When BaSc₂(SeO₃)₄ (space group P1̄) is calculated with DFT (r2SCAN), the bandgap pressure coefficient αP is 17.3 meV/GPa, the calculated volume deformation potential of the band gap aV is -0.65 eV, the calculated change in the smallest direct energy gap per unit volumetric strain is 1.08 eV and the modulus of hydrostatic compression is 37.4 GPa.
When HAsTeO₅ (space group P2₁/c) is calculated with r2SCAN+rVV10, the bandgap pressure coefficient αP is 3.6 meV/GPa, the calculated volume deformation potential of the band gap aV is -0.14 eV, the calculated change in the smallest direct energy gap per unit volumetric strain is -0.69 eV and the modulus of hydrostatic compression is 39.6 GPa.
We ran DFT (r2SCAN) on barium manganese arsenide (space group I4/mmm) and found that its bandgap pressure coefficient αP is -54.6 meV/GPa, its calculated volume deformation potential of the band gap aV is 2.72 eV, its calculated change in the smallest direct energy gap per unit volumetric strain is 1.77 eV, its logarithmic volume derivative of the magnetic moment is 0.32 and its modulus of hydrostatic compression is 49.8 GPa.
We ran r2SCAN+U on FeTi₂(PO₄)₃ (space group R3̄c) and found that its bandgap pressure coefficient αP is -0.3 meV/GPa, its calculated volume deformation potential of the band gap aV is 0.05 eV, its calculated change in the smallest direct energy gap per unit volumetric strain is -0.13 eV, its logarithmic volume derivative of the magnetic moment is 0.11 and its modulus of hydrostatic compression is 143 GPa.